hydroxylated (001)-oriented monoclinic HfO2 with 7.6 bridging OH nm⁻², plus 1.9 adsorbed HF nm⁻², 1.05 nm² surface cell; r2SCAN+rVV10; valence band maximum of the slab relative to vacuum: -6.90 eV; E_LUMO − E_vac of the slab: -2.13 eV
gas-phase reaction MeCpH → cyclo[C(CH2)CHCHCHCH] + H2, MeCpH: 1-methylcyclopentadiene; PBE0-D3(BJ) (remark: not checked against measurements); ΔHr(T = 298 K): 135.0 kJ/mol; ΔrS(298 K, 1 bar): 110 J/(mol K)
TiC (Fm-3m), randomly placed Ti vacancies, mean over directions with stationary atoms, defect-to-lattice-site ratio 5.8:100, or 12% of the titanium positions; PBEsol + Kubo-Greenwood (remark: not checked against measurements; many defects may have changed form on relaxing; some light atoms bonded to each other); ρ_res: 147 μΩ cm; residual resistivity per unit defect concentration: 25 μΩ cm per % of sites
formation of IrI(CO)2 and SiH2IOC(CH3)(CHC(CH3)(O)) from Ir(acac)(CO)2 and SiH2I2 via gas-phase ligand exchange, acac: acetylacetonate; transition-state theory with Eckart tunneling on r2SCAN-D4//ωB97X-D3(BJ) (remark: not checked against measurements); log10 k_HPL at 100 °C (k in cm³/molecule/s): -26.6; log10 k_HPL at 200 °C (k in cm³/molecule/s): -24.3; log10 k_HPL at 300 °C (k in cm³/molecule/s): -22.8; log10 k_HPL at 400 °C (k in cm³/molecule/s): -21.7
dissociation of gaseous Pt(OH) into Pt and OH; ωB97M-V//ωB97X-D3(BJ) (remark: not checked against measurements; a ground state's spin is unsure); 0 K bond dissociation energy: 2.93 eV
dried amorphous SiO2, with strained, exposed Si and 1.4 free OH per nm², O atom (in CO2; bonded to C; accepting an H bond from O) of reacted CO2 (inserted into a surface Si-O bond), coverage 0.69 per nm²; r2SCAN+rVV10 (remark: one small patch, and a learned potential made the glass; the surface is metastable, as it has a lower form; other products may be lower); O-C bond distance: 1.20 Å; acceptor···H separation in the H bond accepted from O–H: 1.95 Å; vertical distance above the highest heavy atom of the adsorbate-free surface: 0.2 Å
otherwise H-covered Si(001)-2×1 with rebonded SB steps, reaction GeCl2(g) → GeCl2* (addition to dangling bonds; the Ge atom bridges the two sites) at the two atoms of the upper terrace's last dimer (bare Si and bare Si), 4.73 nm² cell; HSE06-D3(BJ)//r2SCAN+rVV10 (remark: r2SCAN+rVV10 missed its lab check on barriers; a lower path may exist); activation barrier from the adsorbed state: 0.35 eV; transition state energy with respect to the isolated reactants: -1.13 eV; energy barrier of the reverse step: 0.82 eV
chlorotrimethylsilane molecule adsorbed on the clean (100) face of TiN, molecular adsorption, coverage 0.86 nm⁻²; vdW-DF2 (remark: at best metastable, as a reacted form is lower in r2SCAN+rVV10); minimum Cl-Ti distance between adsorbate Cl and surface Ti: 2.98 Å
gas-phase dissociative ionization e⁻ + Co(NMe2)2 → Co(NMe2) + NMe2⁺ + 2 e⁻; r2SCAN-D4//ωB97X-D3(BJ) (remark: not checked against measurements; a ground state's spin is unsure; the ion is taken intact, though it has a lower isomer); thermochemical reaction threshold ΔE(0 K): 11.52 eV
bare RuAl(110) surface, surface Ru atom (bonded to 6 Al and 4 Ru, and to C and O of the adsorbate; 0.1 Å above the adsorbate-free surface's top heavy atom; one of 3 alike) beside intact adsorbed dicobalt hexacarbonyl tert-butylacetylene, adsorbate coverage of 1.00 per nm²; RPBE ΔSCF on r2SCAN+rVV10 geometries (remark: its lab check passed, but had no case like this; its calibration, in a metal, may not carry over; at best metastable, as a reacted form is lower); Ru 3d5/2 XPS peak position on a Fermi-referenced binding-energy scale calibrated with one measured line: 278.99 eV
Pca2₁ ZrO2 with 6.25% Gd on cation sites, compensated by vacancies on 1.56% of O sites, stress-free, one Zr30Gd2O63 SQS, homogeneous ferroelectric reversal along the tetragonal-mediated path; LDA (remark: not checked against measurements); activation barrier for ferroelectric switching: 26.6 meV per formula unit; relative energy of the reversed state (initial state = 0, dopants not redistributed): 15.2 meV per formula unit; Ps = ΔP/2 along the c axis: 49.7 μC/cm²
gaseous InHBr2, name: dibromohydridoindium; B2GP-PLYP-D3(BJ)//ωB97X-D3(BJ) (remark: not checked against measurements); first vertical ionization energy: 10.47 eV; adiabatic IE: 9.82 eV; electron affinity (vertical): 0.46 eV; EA_adiab: 1.75 eV; first VDE of the corresponding monoanion: 2.72 eV
amorphous InGaZnO_x (In/Ga/Zn molar ratio 4/2/3), O atom (bonded to 1 In, 1 Ga and 1 Zn; 1.60 Å from the defect) at interstitial H (charge +1; as a hydroxyl; nearest metals Ga at 2.5 Å, In at 2.5 Å, In at 2.6 Å, Ga at 2.7 Å and In at 2.8 Å); LAK on r2SCAN geometries (remark: such values missed their lab check; a learned potential made the glass); nuclear quadrupole coupling constant C_Q of ¹⁷O: -2.33 MHz
CuAl (C2/m), copper on the aluminum site (Cu_Al), Al site, Wyckoff position 4i, nearest neighbor Cu at 2.50 Å, β = 125°; LAK + defect scattering theory (remark: not checked against measurements); orientationally averaged specific residual resistivity (dilute limit): 3.26 μΩ cm per at.%
GaN (P63mc), ordered alloy with Sc on 1 of 4 Ga sites, wurtzite structure, neutral Ga3ScN4 cell of symmetry P3m1, Sc fills whole (0001) planes, in tension along [0001], other stresses relaxed; r2SCAN (remark: on a coarse k-mesh that may miss the band edges); energy gap Eg at the strain where the r2SCAN stress is largest (top of the filled states to bottom of the empty states, vanishing if the solute adds free electrons or holes): 1.41 eV
amorphous InGaZnO_x (In/Ga/Zn molar ratio 5/1/3), O atom (bonded to 3 In and 1 Zn; 3.23 Å from the defect) at an O vacancy (charge 0; the missing O was bonded to 4 In; nearest metals In at 1.7 Å, In at 1.9 Å, In at 2.1 Å, In at 2.6 Å and Zn at 3.2 Å); r2SCAN (remark: not checked against measurements; a learned potential made the glass; it may ionize in a larger cell; with the core hole its sign may differ); O 1s binding energy shift without final-state effects, relative to the O average in the defect-free film: 0.01 eV; defect-induced initial-state shift in the O 1s binding energy of the same atom: -0.15 eV
elementary step SiHCl3* + * → SiHCl2* + Cl* on tetragonal MoSi2(112) with Si termination; RPBE//rev-vdW-DF2 (remark: not checked against measurements); ΔE_rxn (species adsorbed separately): -1.25 eV
a-Si3N4 surface model with NH2 and NH terminations (areal densities of 4.3 and 4.3 nm⁻², respectively), band of the antisymmetric N-H stretch of hydrogen-bonded NH2 bonded to Si (one mode per cell), cell area 1.2 nm²; rev-vdW-DF2 (remark: such values missed their lab check in r2SCAN+rVV10; one small patch, and a learned potential made the glass); harmonic vibrational frequency: 3529 cm-1
gas-phase reaction Al(CH3)2F → Al(CH2)F + CH4; PBE0-D3(BJ) (remark: the same calculation in ωB97M-V missed its lab check on main-group barriers); activation enthalpy of an individual reaction step at 298 K: 326.9 kJ/mol; entropy change on activation at 298 K and 1 bar, one step: -12 J/(mol K)
interstitial hydrogen close to the interface of m-HfO2(001) with amorphous SiO2, distance to interface 1 = 6.3 Å, in a-SiO2, CN(O) = 1 at q = +1, CN(Si) = 1 at q = -1; TASK (remark: one site in one model; its depth differs with its charge; the same calculation in HSE06 missed its lab check); (+1/-1) charge transition level above the VBM of monoclinic HfO2: 3.20 eV
O vacancy near the interface of nitrided SiO2 on Si(001), 0.2 Å into the amorphous SiO2 from interface 1, total charge 0, reaction: Si-Si + H2 → Si-H + H-Si; HISS + transition-state theory with a kT/h prefactor (remark: one path at one site in one model; an end point may not be fully relaxed; more than one step, with one saddle converged; not checked against measurements); base-10 logarithm of the reverse rate constant (s⁻¹) including zero-point energy at 125 °C: -11.8; base-10 logarithm of the reverse rate constant (s⁻¹) including zero-point energy at 400 °C: -1.5
amorphous Ta2O5, reaction Ta-O + NH3 → Ta-NH2 + H-O of one molecule with one Ta-O bond, at one 2.04 Å bond picked for a low transition state, with the attacked Ta bonded to 6 O, and the leaving O to 2 Ta at an angle of 159° to the bond; transition-state theory on r2SCAN+rVV10 (remark: not checked against measurements; a learned potential made the glass; other bonds change too; the search is unsure in glasses with a metal; rough, as the saddle's unstable mode wasn't resolved; the attacked bond doesn't fully break; includes a lasting rearrangement of the glass; a higher saddle may lie on the way; no tunnelling or back reaction); log10 of the reaction rate per bond in s⁻¹ at 400 °C, in equilibrium with the gas at 1 bar: 4.4; log10 of the reaction rate per bond in s⁻¹ at 900 °C, in equilibrium with the gas at 1 bar: 4.4
an O vacancy with added N near the interface of amorphous Al2O3 on bixbyite In2O3(001), 2.4 Å into the bixbyite In2O3 from interface 1; r2SCAN (remark: one site in one model; not checked against measurements); reaction energy ΔE for passivation with a reservoir of N2 molecules and the Fermi level in the middle of the bixbyite In2O3 band gap (exothermic if ΔE < 0): 3.08 eV; passivation reaction energy (negative if exothermic) from NH3, releasing 3/2 H2 (Fermi level at mid-gap of bixbyite In2O3): 4.07 eV
alpha-Al2O3, substitutional phosphorus impurity at the oxygen site (P_O), charge 0, spin 1/2, about C2 symmetry, nucleus: Al with 6 O at 1.86 to 1.97 Å, 4.71 Å from the atom with the most spin, mean of 2 alike; PBEsol on HSE06 geometries; ²⁷Al CQ: 1.86 MHz; net unpaired spin inside the atomic Voronoi polyhedron: 0.006 electrons
clean Ge0.875Sn0.125(001)-(2×1), coherently strained to the Ge lattice constant (−1.9%), reaction PH3(g) → PH2* + H* (dissociative adsorption) at the two atoms of one dimer (bare Ge and bare Ge), 2.56 nm² surface cell; rev-vdW-DF2//r2SCAN+rVV10 (remark: r2SCAN+rVV10 missed its lab check on barriers; one random arrangement of the alloy); activation barrier from the adsorbed state: 0.90 eV; transition state energy with respect to the isolated reactants: 0.10 eV; energy barrier of the reverse step: 1.25 eV
SiClCH3 adsorbate on NbSi2(10-12), Si-terminated; RPBE//rev-vdW-DF2 (remark: the same calculation in rev-vdW-DF2 missed its lab check); formation energy relative to CH4(g), SiH4(g), HCl(g) and H2(g): -0.47 eV
gas-phase dissociation AlMe2(tBu) → AlMe2 + tBu; B2GP-PLYP-D3(BJ)//ωB97X-D3(BJ) (remark: not checked against measurements); 0 K bond dissociation energy: 2.91 eV
surface reaction CH2CH(CH2)O_ads → CH2CHCH2_ads + O_ads on single-crystal Rh(211); RPBE//rev-vdW-DF2; forward activation barrier from the adsorbed reactant: 0.51 eV
Rh on Ti's site in amorphous TiB2, mean over sites; r2SCAN (remark: not checked against measurements; a learned potential made the glass; sites were chosen for an easy hop of the host's atom); activation barrier for a jump into an adjacent vacant Ti site: 1.30 eV
hydroxylated MgO(111), with 13.1 bridging OH per nm², band of the O-H stretch of OH bonded to three Mg (6 modes per cell) at the reacting site before the step O-H* + MoO2Cl2 → O-MoO2Cl* + HCl, cell area 0.9 nm²; PBEsol; mean bond length ⟨r⟩ of the stretching bonds: 0.963 Å
organosilicate glass (SiCOH) with two methyl groups to three Si (modelled as Si27C18O45H54), reaction Si-O + HCl → Si-Cl + H-O of one molecule with one Si-O bond, at one 1.65 Å bond picked for a low transition state, with the attacked Si bonded to 3 O and 1 C, and the leaving O to 2 Si at an angle of 127° to the bond, with the molecule beside it, before it reacts; r2SCAN+rVV10 (remark: the glass is a bond-switching model); Si–O distance (attacked atom to leaving atom): 1.67 Å; d(Si–Cl) between the attacked atom and the Cl from the molecule: 3.58 Å; distance between the Cl of the molecule and the transferred H: 1.31 Å; O···H distance (leaving atom to transferred atom): 1.75 Å
a free-standing (111) film of 5 cation layers cut from polar orthorhombic (Pca21) Hf0.5Zr0.5O2, polar axis c, Hf and Zr in alternate planes, with 3 NH3 taken up on each face per 45 Å² cell; r2SCAN+rVV10 (remark: not checked against measurements; includes the effect of the field from its faces' net charge); excess normal force per unit width per face along the 7.14 Å cell edge (positive in tension): -0.14 N/m; surface excess stress per side of the slab, at right angles to the 7.14 Å cell axis (negative if compressive): 0.23 N/m; excess shear stress per face along the 7.14 Å cell edge (absolute value): 0.14 N/m